Calculated properties

formula & symmetry & functional & result \\
\hline
Mg8IrSn2 & Immm, no. 71 & r2SCAN & Bader volume averaged over Mg sites 7.6 Å^3; Bader volume averaged over Ir sites 63.5 Å^3; Bader volume averaged over Sn sites 54.1 Å^3 \\
La2CuZn & Fm-3m, no. 225 & r2SCAN & bare plasma frequency ω_pl 4.66 eV; root-mean-square Fermi velocity 4.31 ×10⁵ m/s; figure of merit ρ_0λ 11.8 ×10⁻¹⁶ Ω m² \\